Mo2Co5Ru in Amm2 was studied in DFT-PBEsol, where its average DOS within approximately ±0.2 eV of the Fermi level equals 0.916 states/eV per atom.
PdGeSe4 in P2/m, no. 10 ((100) biaxial strain, ε_∥ = +3%, ε_⊥ = 0) was studied in rev-vdW-DF2, where its average DOS within approximately ±0.2 eV of the Fermi level equals 0.304 states/eV per atom, its E(ε) − E(0) equals 18.26 meV/atom and its average in-plane stress (σ_xx + σ_yy)/2 (tensile > 0) equals 4.162 GPa.
Within PBEsol+SOC, MgGdPd4In2 in R-3m, no. 166 is found to have an average DOS within approximately ±0.2 eV of the Fermi level of 0.390 states/eV per atom, a largest atomic spin magnetic moment of 6.762 Bohr magnetons and a magnitude of the largest atomic orbital magnetic moment of 0.039 Bohr magnetons.
Within DFT-PBEsol, Mg2Cd3AgCu2 in C222, no. 21 is found to have an average DOS within approximately ±0.2 eV of the Fermi level of 0.226 states/eV per atom.
Within DFT-HSE06, Sc4Ge2N in I4/mmm, no. 139 is found to have an average DOS within approximately ±0.2 eV of the Fermi level of 0.629 states/eV per atom.
La2LuAg in I4/mmm was studied in OFR2, where its average DOS within approximately ±0.2 eV of the Fermi level equals 1.109 states/eV per atom.
Within DFT-r2SCAN, Sc5Sb4O in Immm, no. 71 is found to have an average DOS within approximately ±0.2 eV of the Fermi level of 0.335 states/eV per atom.
UIr3B2 in P6/mmm, no. 191 ([0001] axis strained uniaxially by +1.5%) was studied in PBEsol+SOC, where its average DOS within approximately ±0.2 eV of the Fermi level equals 0.991 states/eV per atom, its largest atomic spin magnetic moment equals 1.529 Bohr magnetons and its magnitude of the largest atomic orbital magnetic moment equals 1.551 Bohr magnetons.
Within GFN1-xTB (tight binding), a 2D sheet of WMo2ReS8 (+2% uniaxial strain along the shortest lattice vector) is found to have an average DOS within approximately ±0.2 eV of the Fermi level of 0.308 states/eV per atom, an E(ε) − E(0) of 2.755 meV/atom and a 2D uniaxial stress σ (positive in tension) of 1.521 N/m.
V2PdLi in P4/mmm, no. 123 was studied in DFT-PBEsol, where its average DOS within approximately ±0.2 eV of the Fermi level equals 1.008 states/eV per atom.
Mn2S3 in R-3c, no. 167 was studied in v2-sregTM, where its average DOS within approximately ±0.2 eV of the Fermi level equals 0.477 states/eV per atom and its largest atomic spin magnetic moment equals 2.323 Bohr magnetons.
Within PBEsol+SOC, tetragonal YC2 in I4/mmm (-1% uniaxial strain along [110]) is found to have an average DOS within approximately ±0.2 eV of the Fermi level of 0.248 states/eV per atom, an average band velocity magnitude at E_F of 9.492 10⁵ m/s, an E(ε) − E(0) of 0.972 meV/atom and a uniaxial stress (tension positive) of -2.338 GPa.